Calculations on Fe5Si (P4/mmm) with HSE06 yield a compression modulus of 116 GPa.

Calculations on Au7Pd2In2 (Immm) with MACE-MPA-0 (machine-learned potential) yield a compression modulus of 109 GPa.

With HSE06, we obtain for CaIn (Pm-3m) a compression modulus of 35 GPa.

With optPBE-vdW, we obtain for NbPd7 (Fm-3m) (at 3 GPa) a compression modulus of 194 GPa.

With PET-OMat-S (machine-learned potential), we obtain for NiAg3Cu4 (Pmm2) a compression modulus of 122 GPa.

With SevenNet-0+D3(BJ) (machine-learned potential), we obtain for Sr2Ca2AsBiO (I4mm) a compression modulus of 44 GPa.

Calculations on TiRuAl3 (P3m1) with SevenNet-l3i5 (machine-learned potential) yield a compression modulus of 126 GPa.

With BEEF-vdW, we obtain for Ca2MnBr6 (R-3) a compression modulus of 14 GPa.